Simulation summary

* third transition state for cleavage of the Hf–O bond in the HfO₂ cluster model Hf(OH)₃-OHf(OH)₃ by HF₂⁻ in aqueous solution, 6 further explicit waters, etchant at 1 mol/L, a path on which the metal first binds the new group; at this point: Hf-O breaks: ωB97M-V/SMD//B3LYP-D4 Hf-O Wiberg bond order (bond to the leaving group) 0.09, intrinsic atomic orbital charge on the central Hf 1.79 e, intrinsic atomic orbital charge on the leaving O -0.84 e